Computed values

## Cr4RhSn3(PO4)8 (Cm)
r2SCAN+U results
average volume per atom: 11.7 Å^3/atom

## MgZr8 (Cmcm)
DFT-r2SCAN results
modulus of rigidity: 39 GPa
elastic modulus: 101 GPa